Calculated properties

Formula; Space group; Functional; Minimum optical phonon frequency ω_min at the Γ point (imaginary modes negative) [cm^-1]
orthorhombic Hf-Nb-Mo-In compound Hf6Nb2MoIn3; Cmmm; PET-OMat-S (machine-learned potential); 51.15
Sn2GeC9; P3m1; PBEsol; -80.65